First-principles data

* zinc-blende SiGe, Cd_Si center, ordered compound, not a random alloy, M_tot(q = 0) = 2 μB, M_tot(q = -1) = 1 μB: HISS (remark: the spin is unsure; such values missed their lab check) emission width at 0 K (electron capture at charge 0) 0.14 eV, emission width at 0 K (hole capture at charge -1) 0.08 eV